Simulation summary

1. W₂Mo₃ in #139: HSE06 average DOS within approximately ±0.2 eV of the Fermi level 0.374 states/eV per atom
2. MgCd6SeTe6 in R3m, Cl substituting for Se, 1 in 4: r²SCAN cell length a 4.613 Å, cell length c 78.39 Å, average bond length at the dopant site (4 nearest neighbors) 3.046 Å, change in average atomic volume 1.430 %
3. SnGeSi in #164, neutral germanium vacancy (V_Ge), 24-atom simulation cell: HSEsol average DOS within approximately ±0.4 eV of the Fermi level 0.247 states/eV per atom
4. BaPd4Ge4 in I4/m: SCAN+rVV10 average DOS within approximately ±0.2 eV of the Fermi level 0.287 states/eV per atom